Calculated properties

We ran r2SCAN-L on Ba2Mg6Si2Ge (Imm2) (remark: doubtful: it includes the strain energy of another functional's geometry) and found that its formation energy is -0.31 eV per atom.
When Cr4TiSe8 (P-3m1) is calculated with SevenNet-l3i5 (machine-learned potential), the volume is 20.7 Å³ per atom.